[HSE06 on r²SCAN+rVV10 geometries] Ca-Hf co-doped wurtzite AlN with 16.7% Ca and 16.7% Hf on the cation sites, (0001) film, -3% biaxial strain, one Al32Ca8Hf8N48 SQS, lowest-barrier unconstrained switching path found, 48 f.u. (remark: not checked against measurements): barrier height for polarization switching = 56.3 meV per formula unit
[B3LYP-D4/C-PCM] second transition state in the aqueous cleavage of the Si-N bond of Si(NH2)2-NH in the ring Si(NH2)2NH(SiH2NH)3 (a cluster model of silicon nitride) by water (helped by H3PO4), 3 further explicit waters, etchant at 1 mol/L, associative path; at this point: 2 H transfers: Si-N bond distance (bond to the leaving group) = 1.748 angstrom, imaginary frequency magnitude = 633 cm⁻¹
[DFT-PBEsol] F diffusion along the (10-11)[1-210] symmetric tilt grain boundary in hcp Ru (remark: the same calculation in r2SCAN missed its lab check): E(substitutional F) − E(most stable F state there) = 0.00 eV, relative energy of the substitutional F–vacancy pair on Ru sites, referenced to the most stable F state there = 0.78 eV, energy difference between interstitial F and the most stable state of F there = 0.75 eV
[ωB97M-V/C-PCM//B3LYP-D4] the aqueous cleavage of the Si-H bond of Si(OH)3-H by HF2⁻ with NH4⁺, 3 further explicit waters, etchant at 1 mol/L, its parts already together, associative path (remark: this method missed its lab check; the change with temperature is unreliable): log10 of the per-bond transition state theory rate in s⁻¹ at 80 °C with 1 M preformed etchant complex = 2.3
[hybrid DFT (HSE06)] HfO2 (No. 29), complex of a Sc-on-Hf substitution and a Si-on-Hf substitution (Sc_Hf–Si_Hf), charge 0, spin 1/2, about C1 symmetry, nucleus: Hf with 7 O at 2.03 to 2.29 Å, 4.77 Å from the atom with the most spin (remark: a lower, rearranged state exists; the electron may be partly the host's own): Voronoi atomic spin population ρ = 0.000 electrons
[HSE06 at r²SCAN's lattice] 4H-SiC (No. 186), complex of a Mg-on-Si substitution and an O-on-C substitution (Mg_Si–O_C), 4H polytype, charge state -1, point group Cs: average distance between the defect O atom and 2 neighboring Si atoms = 1.750 angstrom
[r²SCAN+rVV10] TiSi2O6 glass, one H2O molecule, most favorable site in one cell, center to nearest glass atom 2.09 Å before insertion, shortest contact after insertion 1.61 Å for H–O, no thermal motion (remark: a learned potential made the glass; bonds of the glass change): guest harm. vib. freq. (highest, glass fixed) = 3500 cm⁻¹, 2nd highest harmonic vibrational wavenumber of the guest in the rigid glass = 3040 cm⁻¹, 3rd highest harmonic frequency from the guest-only partial Hessian = 1640 cm⁻¹, 4th highest harmonic vibrational wavenumber of the guest in the rigid glass = 860 cm⁻¹, 5th highest harmonic vibrational wavenumber of the guest in the rigid glass = 730 cm⁻¹, 6th highest harmonic vibrational wavenumber of the guest in the rigid glass = 580 cm⁻¹
[ωB97X-D3(BJ)] gas-phase reaction Si(CH3)4 + N2H4 → Si(CH3)3(NHNH2) + CH4: S(products) − S(reactants) at 298 K and 1 bar = 4.4 J/(mol K), zero-point energy difference (products minus reactants) = -5.1 kJ/mol
[DD-r²SCAN] baddeleyite (ZrO2), Tc-on-Zr substitution (Tc_Zr), total spin moment of 1 μB in the -4 charge state and 0 μB in the -5 charge state (remark: one charge is never the lowest (negative U); the host also self-traps holes; such values missed their lab check): vertical transition energy for radiative hole capture, initial charge state -5 = 4.47 eV
[r²SCAN+rVV10//rev-vdW-DF2] elementary step CH2N* → HCN* + H* at the Si/Ti-terminated (0001) surface of Ti5Si3 (remark: the same calculation in rev-vdW-DF2 missed its lab check; run without spin, with rev-vdW-DF2's change with spin added; the program warned about an electronic state): intrinsic activation energy of the surface step, from the adsorbed reactant = 0.48 eV
[PBEsol (partly with r²SCAN force constants) + T-matrix and Boltzmann transport] beta-Si3N4, As-on-Si substitution (As_Si), charge state -3, off-site As (interstitial–vacancy-like), free-carrier scattering neglected, defect concentration 1×10²⁰ cm⁻³, directionally averaged (remark: the same calculation in r2SCAN missed its lab check on dopants that give free carriers; the defect's scattering is probably a little low; this method makes the pure crystal's conductivity far too high): phonon thermal conductivity at 300 K with defect-induced force-constant changes but no mass difference = 58.0 W m-1 K-1
[PBEsol ΔSCF on r²SCAN+rVV10 geometries] AlN(0001), with NH2 on three in four of the top Al atoms and NH3 on the rest, F atom (in C5HF6O2, which has no bond to the surface; bonded to C; one of 6 alike) of reacted hexafluoroacetylacetone (enol) (split into C5HF6O2 (with no bond to the surface) and H (on N)), coverage 1.00 per nm² (remark: not checked against measurements; the slab has an unscreened polarization field; other products may be lower): core-level F 1s binding-energy shift relative to F bonded to C in gaseous Hhfac, a mean over 6 such atoms = -2.61 eV
[r²SCAN+rVV10 with HSE06 band edges] ZnTe (No. 216), Er-on-Zn substitution (Er_Zn), μ_Er = 0 eV and μ_Zn = 0 eV, referenced to the elements (remark: the guest's 4f shell is frozen; not checked against measurements): formation energy (charge +1, Fermi level at VBM) = -1.97 eV, formation energy (charge -1, Fermi level at VBM) = 2.04 eV, formation energy (charge -2, Fermi level at VBM) = 4.79 eV, formation energy (charge -3, Fermi level at VBM) = 7.40 eV, formation energy for EF in the middle of the band gap = -0.81 eV
[ωB97M-V/SMD//B3LYP-D4] HF2⁻ attack, with NH4⁺ present, on the Si-O bond of the BSG cluster Si(OH)3-OB(OH)2 in water, explicit solvation by 3 extra waters, 1 molar etchant in preassociated form, associative channel (remark: this method missed its lab check): Gibbs free energy change from the separated reactants to the product complex at 25 °C = 3.7 kJ/mol
[ωB97X-D3(BJ)] gas-phase oxidative addition WCp2 + H2S → WHCp2(SH): triplet-path activation entropy from the free reactants (298 K, 1 bar) = -135.8 J/(mol K), zero-point vibrational energy (ZPVE) contribution to the enthalpy of activation from the isolated reactants on the triplet surface = 1.3 kJ/mol
[DFT (LDA)] rutile TiO2 with 4 Zn for Ti and 8 Sb for Ti in 12 formula units, lowest arrangement found, stress-free, space group P42/mnm, the ideal rutile cell's axes a ≤ b, single domain at 0 K and fixed strain (remark: the same calculation in r2SCAN+rVV10 missed its lab check; undoped rutile TiO2 comes out much too soft): relative permittivity εr in the b direction from the D–E chord between ±1 MV/cm = 13.6, induced polarisation along the b axis at 1 MV/cm = 1.11 μC cm⁻², energy stored per unit volume in a 1 MV/cm field parallel to b = 0.56 J/cm³
[rev-vdW-DF2] ring fragment cyclo[C(CH2CH3)CH2CH2CHCH] adsorbed on the Al-terminated Ni2Al3(10-11) facet: minimum bond length from adsorbed-species carbon to surface aluminum = 2.03 angstrom, maximum C-C bond length within the adsorbate = 1.56 angstrom
[G0W0@ωB97X-D3(BJ)//ωB97X-D3(BJ)] gaseous InH3, name: indium trihydride: ionization energy of occupied level 1, counted from the highest, degenerate levels grouped = 10.8 eV
[DFT (r2SCAN)] amorphous ternary oxide containing indium and zinc in a mole ratio of 1 to 3, O atom (neighbours Zn at 1.90 Å (which has 4 O), Zn at 1.94 Å (4 O), Zn at 1.98 Å (4 O), Zn at 2.25 Å (5 O); 2.56 Å from the defect) at interstitial H (charge -1; as H on metal; nearest metals In at 1.8 Å, Zn at 2.5 Å, Zn at 2.6 Å, Zn at 2.7 Å and Zn at 3.2 Å) (remark: not checked against measurements; a learned potential made the glass; usually not the lowest form at this charge; without the cell's charged background, about 0.2 eV higher per unit of positive charge; with the core hole its sign may differ): initial-state contribution to the O 1s binding energy shift from the average over O atoms in the defect-free film = -0.70 eV, change in the atom's initial-state O 1s binding energy on introducing the defect = -0.93 eV
[DD-PBE0 on r²SCAN geometries] interstitial Ge in OH-containing a-SiO2 at one OH group per six Si, charge state +1, EF at midgap, averaged over the lowest-energy site of each cell (remark: not checked against measurements; the glass is a bond-switching model): incorporation energy relative to an isolated Ge atom = -1.75 eV
[ωB97X-D3(BJ)] gas-phase oxygen transfer IrCp + N2O → IrOCp + N2: first reactant's Hirshfeld charge on iridium = 0.05 e, length of the reacting N–O bond in the second reactant = 1.18 angstrom, BO_Mayer(N–O) of the reacting bond in reactant 2 = 1.74, Hirshfeld stockholder charge on the N atom where the second reactant reacts = 0.22 e
[r²SCAN+rVV10 on rescaled rev-vdW-DF2 geometries] inward F transport at the δ-Ni2Si(100) surface terminated by Ni, b<a<c axes, the most weakly bound of 3 adsorbed F atoms per cell (5.7 atoms/nm²), the others staying on the surface, from the minimum-energy site at the surface to the minimum-energy site in the 0–2.15 Å depth range (remark: not checked against measurements; the saddle leads to a state with another adatom moved): Ea (overall, without ZPE) = 3.30 eV
[DFT-PBEsol] TiSi2 (No. 70), randomly distributed Zn_Si substitutional defects, defect-to-lattice-site ratio 2.9:100, corresponding to 4% of the silicon positions: density of states at the Fermi level = 0.43 states/(eV atom)
[RPBE] •Ga≡As3 defect near the Al2O3/In0.5Ga0.5As(110) interface, 1.2 Å into the In0.5Ga0.5As from interface 1, the upper (110) face of In0.5Ga0.5As against Al2O3, total charge 0, reaction: Ga-H → bare Ga + H in a nearby bond (remark: one path at one site in one model; the bonds that change differ from those named; an end point may not be fully relaxed; not checked against measurements): barrier for the forward reaction = 1.30 eV
[PBEsol ΔSCF on r²SCAN+rVV10 geometries] clean, distorted cubic TaN(100) surface, C atom (bonded to 3 H and S) of intact adsorbed MeSH, adsorption density 0.65 nm⁻² (remark: its lab check passed, but had no case like this; the thin slab distorts; the surface is metastable, as it has a lower form; the slab is probably too thin, so it may be 0.4 eV off): binding energy of the C 1s photoemission line (zero at the Fermi level, calibrated using one measured line) = 286.03 eV
[LAK ΔSCF on r²SCAN geometries] amorphous SiO2 sandwiched between TiN(001) electrodes with 1.7 additional O atoms/nm², O atom (bonded to 1 Si at 1.62 Å, 1 Al at 1.82 Å and 1 Ti at 2.23 Å; bonded to the added Al; 2.2 Å into the amorphous SiO2 from the electrode's outer plane) at Al on N's site (2.0 Å into the amorphous SiO2 from the electrode's outer plane) in a stack (remark: atoms' shifts narrowly missed their lab check; one small model of the interface; atoms move off their sites): O 1s core-level shift relative to the same atom in the defect-free structure = 1.10 eV
[HSE06 ΔSCF on r²SCAN+rVV10 geometries] hydroxylated anatase TiO2(001), with 4.7 terminal OH per nm², Si atom (in C7H20NSi, which has no bond to the surface; bonded to 3 C and N) of reacted SiMe3(NEt2) (turned into C7H20NSi (with H from the slab, with no bond to the surface)), coverage 0.78 per nm² (remark: not checked against measurements; the real surface's full reconstruction is left out; other products may be lower): core-level Si 2p3/2 binding-energy shift (relative to Si bonded to N and 3 C in gaseous SiMe3(NEt2)) = 1.58 eV
[RPBE//rev-vdW-DF2] Langmuir–Hinshelwood step MoO2F2* + Zn* → MoO2F* + ZnF* on the (110) surface of Mo precovered with 14.3 Zn per nm², surface cell area 1.12 nm² (remark: the clean surface's value is doubtful; the barrier may be too low, as DFT didn't follow the whole path; only an estimate, as no saddle converged): transition-state destabilisation relative to the clean surface, both energies referenced to the gas (positive = less stable) = 3.01 eV
[DFT (r2SCAN)] TiSi (No. 62), Re-on-Ti substitution (Re_Ti): q_Bader(Re) = -0.48 e, local magnetic moment on Re = 0 Bohr magnetons, Ω_rel = -4.3 Å³, minimum Re-Si distance = 2.51 angstrom, minimum Re-Ti distance = 3.20 angstrom
[r²SCAN+rVV10] OH-terminated α-cristobalite SiO2(101) with 4.9 single Si-OH groups per nm², band of the O-H stretch of hydrogen-bonded OH bonded to Si (the higher in wavenumber of 2 such; one mode per cell) at the reacting site after the step Hf-O-H* + InMe3 → Hf-O-InMe2* + CH4 (earlier: HfCl4 binds at O-H and loses Cl as HCl, then H2O replaces the grafted group's Cl with OH, releasing HCl (three times)), cell area 1.6 nm² (remark: such values missed their lab check in r2SCAN+rVV10; the product may have lower forms; rough for a hydrogen-bonded group): Morse estimate of the anharmonic vibrational wave number = 3165 cm⁻¹
[PBEsol + harmonic transition-state theory on rescaled r²SCAN geometries and vibrations] Ti2AlN (P63/mmc), F migration by the interstitial mechanism, in the fastest direction, within the (001) plane, under 1 bar of F2, as if the solution stayed dilute and no compound formed (remark: not checked against measurements; one saddle of the network is mostly a move of host atoms, with an assumed prefactor; beyond the dilute limit, so only a formal value): log₁₀[Φ/(atoms m⁻¹ s⁻¹)] at 100 °C = 35.4, log₁₀[Φ/(atoms m⁻¹ s⁻¹)] at 400 °C = 27.7, log₁₀[Φ/(atoms m⁻¹ s⁻¹)] at 800 °C = 24.3
[hybrid DFT (HSE06)] diamond-cubic Ge, Ti at an interstitial site (Ti_i), at the measured lattice, charge +2, spin 1, about C3v symmetry, nucleus: Ge with 4 Ge at 2.44 to 2.45 Å, 6.19 Å from the atom with the most spin, mean of 6 alike (remark: the isotropic part lacks core polarization): ⁷³Ge hyperfine principal value A1 (ordered by increasing magnitude) = -1.36 MHz, ⁷³Ge A-tensor principal component (second largest in magnitude) = -1.38 MHz, germanium-73 hyperfine interaction along the principal axis of strongest coupling = -1.57 MHz